Computed values

PBEsol gives Rh₂NiCuAl₄ intermetallic (Amm2, orthorhombic) a ΔHf of -0.75 eV atom⁻¹.
PET-OMat-S (machine-learned potential) predicts that Nb₂Ru₅Al intermetallic (Pmmm, orthorhombic) has a ΔHf of -0.25 eV atom⁻¹.